Relaxed structures from a DFT study of Te on Sb's site at the Ga core of the 30° Shockley partial in GaSb (F-43m)

They can include metastable forms and reference structures, such as a clean host or a free molecule. Learned potentials proposed many of the starting structures, and made any amorphous part.

The defect in the dipole's cell (Ga288Sb287Te, charge -1), relaxed in r2SCAN:
576
Lattice="23.1983 -21.2788 1.0439 21.9976 21.2788 -0.9209 0 0 17.3492" pbc="T T T"
Sb 13.519 10.177 -0.388
Ga 31.068 11.071 -0.312
Sb 18.604 6.634 -0.188
Sb 26.124 6.625 -0.163
Ga 21.111 7.511 -0.156
Ga 28.613 7.512 -0.226
Sb 21.085 10.167 -0.17
Sb 28.588 10.161 -0.225
Ga 23.588 11.048 -0.166
Ga 16.041 11.051 -0.242
Sb 16.073 13.717 -0.216
Ga 26.09 14.589 -0.161
Sb 23.71 3.082 -0.072
Ga 18.674 3.98 -0.11
Ga 26.198 3.974 -0.107
Sb 23.592 13.703 -0.128
Ga 18.594 14.595 -0.138
Sb 26.12 17.243 -0.08
Sb 18.661 17.253 -0.048
Ga 21.181 18.153 -0.021
Sb 21.344 -0.453 0.079
Ga 16.462 0.448 0.074
Ga 23.832 0.43 0.053
Sb 14.02 -0.486 0.172
Ga 14.04 -3.144 0.321
Ga 29.07 -3.101 0.257
Sb 34.227 -3.88 0.425
Ga 11.609 -6.821 0.507
Ga 34.213 -6.568 0.535
Sb 11.627 -4.211 0.518
Sb 9.079 -7.579 0.643
Ga 6.608 -3.132 0.778
Ga 36.762 -3.045 0.941
Sb 6.647 -0.458 0.936
Ga 4.21 0.477 1.042
Sb 44.594 -0.46 1.177
Ga 42.121 0.446 1.243
Sb 4.556 3.116 1.282
Sb 36.946 -0.381 1.403
Ga 7.113 3.981 1.352
Sb 7.179 6.643 1.464
Ga 37.402 4.09 1.61
Sb 37.344 6.721 1.652
Ga 9.717 7.497 1.686
Sb 12.365 3.038 1.841
Te 34.823 3.245 1.828
Ga 32.341 7.579 1.8
Sb 32.338 10.214 1.829
Ga 12.257 11.094 1.754
Sb 14.81 6.63 1.87
Sb 29.875 6.645 1.935
Sb 17.312 10.174 1.94
Sb 10.366 -0.673 2.018
Ga 14.865 3.97 1.972
Ga 29.932 3.995 2
Sb 22.371 6.624 2.021
Ga 17.325 7.514 1.966
Ga 24.869 7.507 2.009
Sb 24.839 10.159 1.999
Ga 27.334 11.041 1.954
Ga 19.824 11.052 1.998
Sb 19.841 13.711 2.033
Sb 27.33 13.69 1.987
Sb 32.513 -0.433 2.111
Sb 19.946 3.089 2.08
Sb 27.458 3.086 2.063
Ga 22.444 3.971 2.086
Ga 22.349 14.596 2.052
Sb 22.402 17.253 2.141
Ga 24.907 18.151 2.117
Sb 25.134 -0.458 2.21
Ga 27.624 0.432 2.161
Ga 22.763 -17.265 2.334
Sb 17.614 -0.451 2.302
Ga 12.738 0.438 2.289
Ga 20.1 0.441 2.251
Sb 20.258 -18.168 2.374
Sb 22.833 -14.611 2.418
Ga 25.347 -13.726 2.427
Ga 22.835 -6.644 2.436
Sb 22.774 -3.99 2.37
Ga 17.756 -3.103 2.404
Ga 25.276 -3.111 2.371
Ga 17.857 -13.706 2.489
Sb 17.852 -11.058 2.518
Sb 25.371 -11.069 2.46
Ga 20.354 -10.178 2.467
Ga 27.889 -10.19 2.508
Sb 20.331 -7.525 2.455
Sb 27.883 -7.53 2.484
Ga 15.317 -6.659 2.544
Sb 15.276 -4.009 2.496
Sb 30.358 -3.978 2.469
Ga 32.869 -3.057 2.528
Ga 30.4 -6.64 2.568
Ga 10.337 -3.259 2.626
Sb 32.944 -11.101 2.675
Ga 12.847 -10.213 2.662
Sb 12.835 -7.574 2.699
Sb 35.481 -7.504 2.737
Ga 34.822 0.638 2.715
Ga 7.824 -6.713 2.831
Sb 7.842 -4.072 2.892
Ga 38.01 -6.654 2.984
Ga 8.103 0.453 2.995
Sb 38.068 -3.99 3.077
Ga 40.616 -3.13 3.175
Sb 3.047 -0.461 3.216
Ga 0.574 0.453 3.281
Sb 40.895 -0.473 3.399
Ga 38.427 0.379 3.506
Sb 8.423 3.069 3.506
Sb 38.527 3.073 3.744
Ga 10.993 3.877 3.937
Sb 10.993 6.569 3.886
Ga 36.115 7.572 3.857
Sb 33.593 6.788 3.969
Ga 13.511 7.497 4.013
Sb 13.519 10.177 3.95
Ga 31.087 11.06 4.026
Sb 31.18 3.075 4.146
Ga 33.568 4.187 4.08
Ga 28.623 7.525 4.114
Sb 28.594 10.173 4.111
Ga 16.038 11.06 4.096
Sb 16.062 13.728 4.125
Sb 16.154 3.087 4.183
Ga 18.666 3.97 4.232
Ga 26.201 3.972 4.231
Sb 18.597 6.627 4.151
Sb 26.135 6.626 4.172
Ga 21.105 7.508 4.183
Sb 21.085 10.165 4.167
Ga 23.589 11.05 4.172
Sb 23.603 13.707 4.207
Ga 18.584 14.596 4.206
Ga 26.105 14.595 4.175
Ga 31.271 0.392 4.298
Sb 23.715 3.085 4.262
Sb 18.641 17.254 4.304
Sb 26.157 17.253 4.253
Ga 21.158 18.151 4.324
Sb 21.398 -0.453 4.403
Sb 28.801 -0.463 4.384
Ga 16.295 0.444 4.443
Ga 23.882 0.434 4.375
Sb 23.989 -18.164 4.494
Ga 26.512 -17.266 4.505
Ga 21.513 -3.105 4.531
Ga 19.015 -17.267 4.557
Sb 19.082 -14.612 4.64
Sb 26.593 -14.61 4.598
Ga 21.586 -13.723 4.596
Sb 21.6 -11.067 4.631
Ga 24.109 -10.186 4.626
Sb 24.092 -7.531 4.612
Ga 26.604 -6.656 4.639
Ga 19.08 -6.644 4.627
Sb 19.022 -3.993 4.568
Sb 26.545 -4.001 4.562
Ga 29.051 -3.109 4.604
Sb 13.798 -0.482 4.564
Ga 29.12 -13.731 4.667
Sb 29.158 -11.067 4.689
Ga 16.608 -10.178 4.701
Sb 16.586 -7.533 4.695
Ga 14.013 -3.125 4.663
Sb 14.118 -11.078 4.796
Ga 31.685 -10.183 4.818
Sb 31.701 -7.505 4.76
Sb 34.251 -3.885 4.763
Ga 11.546 -6.647 4.855
Ga 34.221 -6.572 4.869
Sb 11.525 -3.981 4.871
Sb 9.072 -7.574 4.982
Ga 6.667 -3.143 5.108
Sb 6.912 -0.48 5.212
Ga 34.906 0.707 5.229
Ga 36.814 -3.095 5.257
Ga 4.413 0.451 5.333
Sb 44.508 -0.459 5.55
Ga 42.032 0.448 5.633
Sb 4.584 3.107 5.609
Sb 37.19 -0.47 5.694
Ga 7.127 3.973 5.672
Sb 7.19 6.638 5.789
Ga 37.354 4.081 5.927
Sb 37.369 6.712 5.997
Ga 9.724 7.495 6.018
Sb 34.891 3.201 6.101
Ga 12.256 11.094 6.092
Sb 12.326 3.021 6.194
Sb 14.798 6.616 6.212
Ga 32.346 7.572 6.185
Sb 32.34 10.208 6.184
Ga 14.844 3.949 6.319
Ga 29.931 3.991 6.309
Sb 29.874 6.643 6.273
Ga 17.316 7.506 6.304
Ga 24.871 7.504 6.342
Sb 17.309 10.168 6.273
Sb 24.838 10.156 6.335
Ga 19.823 11.047 6.334
Ga 27.333 11.035 6.294
Sb 27.324 13.683 6.332
Sb 32.738 -0.386 6.399
Sb 19.952 3.089 6.415
Sb 27.455 3.085 6.404
Ga 22.449 3.97 6.423
Sb 22.374 6.623 6.356
Sb 19.846 13.705 6.366
Ga 22.354 14.595 6.384
Ga 24.918 18.157 6.44
Ga 20.126 0.441 6.547
Ga 27.575 0.431 6.548
Sb 22.412 17.252 6.466
Sb 17.647 -0.457 6.572
Sb 25.099 -0.461 6.577
Sb 20.234 -18.165 6.714
Ga 22.745 -17.265 6.673
Sb 22.77 -3.991 6.713
Ga 17.759 -3.108 6.728
Ga 25.271 -3.112 6.713
Sb 22.825 -14.61 6.758
Ga 17.863 -13.695 6.826
Ga 25.339 -13.72 6.766
Sb 25.371 -11.063 6.797
Ga 20.357 -10.172 6.808
Ga 27.89 -10.184 6.847
Sb 20.33 -7.522 6.799
Sb 27.891 -7.522 6.82
Ga 22.833 -6.644 6.778
Sb 15.28 -4.014 6.815
Sb 30.38 -3.96 6.8
Ga 12.575 0.426 6.787
Sb 17.858 -11.051 6.86
Ga 15.323 -6.664 6.869
Ga 30.411 -6.627 6.901
Ga 32.896 -3.026 6.852
Sb 32.945 -11.104 7.012
Ga 12.848 -10.218 6.966
Sb 12.839 -7.58 6.964
Sb 35.475 -7.504 7.08
Ga 10.305 -3.254 7.149
Ga 7.816 -6.724 7.175
Ga 38.002 -6.655 7.338
Sb 7.817 -4.086 7.265
Sb 38.049 -3.99 7.448
Ga 40.589 -3.119 7.527
Sb 3.103 -0.453 7.475
Ga 7.932 0.476 7.5
Ga 0.627 0.455 7.558
Sb 10.29 -0.665 7.765
Sb 40.769 -0.454 7.795
Ga 38.286 0.484 7.947
Sb 8.384 3.086 7.861
Sb 38.512 3.142 8.086
Sb 10.983 6.574 8.228
Ga 36.108 7.577 8.186
Ga 10.971 3.886 8.286
Ga 33.626 4.022 8.317
Sb 33.625 6.674 8.306
Sb 13.518 10.177 8.286
Ga 13.504 7.499 8.351
Sb 28.589 10.157 8.45
Ga 16.041 11.051 8.432
Ga 31.072 11.063 8.363
Ga 31.402 0.477 8.548
Sb 16.174 3.084 8.517
Sb 31.17 3.12 8.481
Sb 18.604 6.635 8.487
Sb 26.126 6.623 8.512
Ga 21.111 7.511 8.52
Ga 28.617 7.508 8.454
Sb 21.085 10.166 8.505
Ga 23.588 11.047 8.51
Sb 16.073 13.716 8.459
Sb 23.592 13.703 8.547
Ga 18.593 14.595 8.536
Ga 26.09 14.589 8.514
Sb 23.712 3.082 8.602
Ga 18.674 3.98 8.565
Ga 26.201 3.972 8.57
Sb 26.119 17.243 8.595
Sb 18.661 17.253 8.627
Sb 28.914 -0.451 8.682
Ga 16.462 0.448 8.749
Ga 23.831 0.429 8.728
Ga 21.18 18.153 8.653
Sb 23.997 -18.163 8.82
Ga 26.52 -17.268 8.829
Sb 14.019 -0.486 8.847
Sb 21.344 -0.453 8.754
Ga 19.018 -17.263 8.91
Sb 26.598 -14.611 8.925
Ga 21.584 -13.72 8.938
Sb 24.101 -7.527 8.949
Sb 19.007 -3.989 8.908
Sb 26.558 -3.99 8.896
Ga 21.5 -3.104 8.87
Ga 29.068 -3.102 8.933
Sb 19.081 -14.607 8.981
Ga 29.127 -13.741 8.997
Sb 21.605 -11.065 8.969
Sb 29.159 -11.074 9.024
Ga 16.596 -10.18 9.039
Ga 24.113 -10.182 8.966
Sb 16.57 -7.532 9.037
Ga 19.065 -6.641 8.968
Ga 26.613 -6.647 8.974
Ga 14.04 -3.144 8.995
Sb 14.097 -11.057 9.134
Sb 31.695 -7.506 9.099
Sb 34.234 -3.882 9.104
Ga 31.683 -10.185 9.154
Ga 11.609 -6.822 9.181
Ga 34.213 -6.568 9.209
Sb 11.627 -4.211 9.192
Sb 9.08 -7.585 9.316
Ga 6.607 -3.132 9.453
Ga 36.774 -3.044 9.614
Sb 6.646 -0.458 9.611
Ga 4.209 0.476 9.716
Sb 44.595 -0.46 9.852
Ga 42.122 0.447 9.919
Sb 4.554 3.116 9.955
Ga 7.111 3.981 10.026
Sb 36.94 -0.394 10.081
Sb 7.178 6.642 10.138
Ga 37.316 4.063 10.294
Sb 37.357 6.699 10.33
Ga 9.716 7.496 10.361
Ga 12.256 11.094 10.429
Sb 12.365 3.037 10.515
Sb 34.834 3.221 10.506
Sb 14.81 6.63 10.544
Ga 32.353 7.57 10.474
Sb 32.341 10.206 10.504
Ga 14.865 3.97 10.647
Sb 29.883 6.638 10.61
Ga 17.325 7.514 10.641
Sb 17.311 10.174 10.615
Ga 27.336 11.039 10.628
Sb 10.365 -0.673 10.693
Sb 27.462 3.086 10.74
Ga 29.94 3.985 10.677
Sb 22.373 6.624 10.696
Ga 24.871 7.505 10.684
Sb 24.84 10.158 10.673
Ga 19.824 11.052 10.672
Sb 19.84 13.711 10.708
Sb 27.331 13.688 10.661
Ga 22.349 14.596 10.727
Sb 32.521 -0.44 10.791
Ga 27.623 0.433 10.836
Sb 19.949 3.09 10.756
Ga 22.448 3.97 10.762
Sb 22.401 17.253 10.815
Ga 24.907 18.151 10.792
Sb 25.134 -0.458 10.885
Ga 20.101 0.441 10.926
Sb 20.259 -18.167 11.048
Ga 22.762 -17.266 11.008
Sb 22.774 -3.989 11.044
Ga 25.276 -3.11 11.046
Sb 17.615 -0.451 10.977
Ga 12.738 0.438 10.964
Sb 22.833 -14.611 11.092
Ga 25.346 -13.727 11.101
Sb 25.371 -11.07 11.135
Ga 20.355 -10.174 11.141
Sb 20.333 -7.523 11.13
Ga 22.836 -6.642 11.11
Sb 30.355 -3.983 11.143
Ga 17.757 -3.103 11.079
Ga 17.851 -13.701 11.164
Sb 17.856 -11.055 11.193
Ga 27.887 -10.193 11.182
Sb 27.881 -7.533 11.158
Ga 15.317 -6.659 11.218
Ga 30.396 -6.643 11.242
Sb 15.276 -4.009 11.171
Ga 32.863 -3.06 11.201
Sb 32.943 -11.102 11.349
Ga 12.847 -10.212 11.336
Ga 10.337 -3.259 11.3
Ga 34.808 0.703 11.321
Sb 12.835 -7.574 11.373
Sb 35.48 -7.504 11.412
Ga 7.825 -6.716 11.504
Sb 7.843 -4.075 11.566
Ga 38.011 -6.658 11.66
Ga 8.103 0.453 11.67
Sb 38.071 -3.996 11.752
Ga 40.615 -3.129 11.85
Sb 3.046 -0.461 11.891
Ga 0.573 0.453 11.956
Sb 40.891 -0.472 12.072
Ga 38.427 0.392 12.175
Sb 8.422 3.069 12.18
Sb 38.54 3.085 12.4
Ga 36.109 7.572 12.513
Ga 10.992 3.877 12.611
Sb 10.993 6.569 12.561
Sb 13.518 10.177 12.625
Ga 33.615 4.174 12.661
Sb 33.591 6.78 12.652
Ga 13.511 7.497 12.687
Ga 31.089 11.058 12.698
Sb 31.206 3.088 12.823
Sb 18.597 6.627 12.826
Sb 26.138 6.625 12.847
Ga 28.627 7.523 12.783
Sb 21.086 10.165 12.841
Sb 28.595 10.171 12.786
Ga 16.037 11.06 12.773
Ga 23.59 11.05 12.846
Sb 16.061 13.728 12.803
Ga 26.106 14.595 12.849
Sb 16.155 3.087 12.857
Sb 23.72 3.085 12.939
Ga 18.667 3.971 12.906
Ga 26.208 3.971 12.907
Ga 21.106 7.508 12.858
Sb 23.603 13.707 12.881
Ga 18.583 14.596 12.881
Sb 26.157 17.253 12.927
Ga 23.884 0.435 13.05
Ga 31.272 0.405 12.967
Sb 18.641 17.255 12.978
Ga 21.158 18.152 12.999
Sb 21.399 -0.452 13.078
Sb 28.805 -0.46 13.057
Ga 16.296 0.444 13.117
Sb 23.988 -18.164 13.17
Ga 19.021 -17.267 13.236
Ga 26.511 -17.267 13.18
Sb 19.023 -3.992 13.243
Sb 26.545 -4 13.236
Ga 21.514 -3.104 13.206
Sb 13.799 -0.482 13.239
Sb 19.086 -14.611 13.31
Sb 26.593 -14.61 13.272
Ga 21.587 -13.722 13.271
Ga 29.119 -13.732 13.341
Sb 21.602 -11.066 13.305
Ga 24.11 -10.185 13.301
Sb 24.092 -7.53 13.287
Ga 26.604 -6.655 13.313
Ga 19.08 -6.642 13.302
Ga 14.014 -3.125 13.337
Ga 29.05 -3.105 13.275
Sb 29.158 -11.067 13.364
Ga 16.608 -10.176 13.373
Sb 16.586 -7.531 13.37
Sb 31.7 -7.506 13.434
Sb 34.251 -3.884 13.435
Sb 14.12 -11.078 13.468
Ga 31.684 -10.184 13.493
Ga 11.546 -6.646 13.528
Ga 34.22 -6.57 13.542
Sb 11.525 -3.98 13.546
Sb 9.073 -7.575 13.656
Ga 6.668 -3.144 13.781
Ga 34.898 0.683 13.836
Ga 36.815 -3.094 13.927
Sb 6.913 -0.48 13.886
Ga 4.414 0.451 14.008
Sb 44.507 -0.459 14.225
Ga 42.031 0.448 14.305
Sb 4.584 3.107 14.284
Ga 7.127 3.974 14.347
Sb 37.184 -0.47 14.356
Sb 7.19 6.639 14.464
Ga 37.349 4.08 14.573
Sb 34.891 3.186 14.738
Sb 37.369 6.711 14.654
Ga 9.724 7.496 14.693
Ga 32.342 7.584 14.844
Ga 12.256 11.095 14.767
Sb 12.326 3.021 14.869
Sb 14.798 6.616 14.887
Sb 29.874 6.645 14.948
Sb 17.309 10.168 14.948
Sb 32.339 10.217 14.863
Ga 14.844 3.949 14.992
Ga 29.94 3.993 14.968
Sb 22.374 6.624 15.03
Ga 17.316 7.506 14.978
Ga 24.871 7.505 15.015
Sb 24.838 10.157 15.009
Ga 19.824 11.047 15.008
Ga 27.333 11.036 14.967
Sb 19.846 13.705 15.04
Sb 27.324 13.684 15.006
Sb 32.743 -0.387 15.062
Sb 19.953 3.089 15.09
Sb 27.462 3.088 15.084
Ga 22.449 3.971 15.097
Ga 22.354 14.595 15.058
Sb 22.413 17.252 15.141
Ga 24.918 18.157 15.114
Sb 17.647 -0.457 15.247
Ga 20.127 0.441 15.222
Ga 27.577 0.433 15.219
Sb 25.101 -0.46 15.253
Sb 20.239 -18.166 15.391
Ga 22.749 -17.265 15.353
Sb 22.826 -14.61 15.432
Ga 25.339 -13.719 15.441
Sb 22.771 -3.99 15.388
Ga 17.76 -3.107 15.403
Ga 25.272 -3.111 15.387
Ga 17.864 -13.695 15.493
Sb 25.371 -11.063 15.472
Sb 17.859 -11.05 15.532
Ga 20.358 -10.172 15.481
Ga 27.89 -10.184 15.522
Sb 20.331 -7.521 15.474
Sb 27.89 -7.522 15.495
Ga 15.324 -6.662 15.543
Ga 22.834 -6.643 15.452
Sb 15.28 -4.013 15.49
Sb 30.377 -3.962 15.472
Ga 32.89 -3.022 15.52
Ga 12.576 0.426 15.461
Ga 12.848 -10.215 15.635
Sb 12.84 -7.578 15.638
Ga 30.41 -6.628 15.575
Sb 32.945 -11.103 15.686
Sb 35.474 -7.503 15.754
Ga 7.817 -6.723 15.848
Ga 10.306 -3.254 15.824
Sb 7.818 -4.086 15.939
Ga 38.001 -6.651 16.014
Sb 38.046 -3.985 16.123
Ga 40.588 -3.121 16.201
Sb 3.103 -0.453 16.15
Ga 0.628 0.455 16.233
Ga 7.932 0.476 16.174
Sb 10.291 -0.665 16.439
Sb 40.77 -0.455 16.469
Sb 8.385 3.086 16.535
Ga 38.285 0.476 16.599
Sb 38.508 3.134 16.732
Ga 36.117 7.586 16.836
Ga 33.593 4.065 16.885
Sb 10.984 6.574 16.903
Ga 10.972 3.886 16.96
Sb 33.628 6.706 16.981
Ga 13.505 7.499 17.025
Ga 31.407 0.472 17.202
Sb 16.174 3.084 17.191
Sb 31.167 3.116 17.16
Sb 28.916 -0.449 17.356
Sb 24.001 -18.163 17.497
Ga 26.523 -17.267 17.505
Ga 21.501 -3.104 17.545
Ga 19.022 -17.261 17.586
Sb 26.599 -14.611 17.6
Ga 21.586 -13.72 17.612
Sb 21.605 -11.065 17.643
Ga 24.114 -10.182 17.64
Sb 24.101 -7.526 17.624
Ga 19.066 -6.641 17.642
Ga 26.613 -6.646 17.649
Sb 19.007 -3.989 17.583
Sb 26.559 -3.988 17.571
Sb 19.08 -14.606 17.65
Ga 29.128 -13.74 17.672
Sb 29.159 -11.073 17.699
Ga 16.599 -10.178 17.711
Sb 16.571 -7.53 17.711
Sb 14.098 -11.05 17.806
Ga 31.683 -10.184 17.829
Sb 31.695 -7.505 17.773
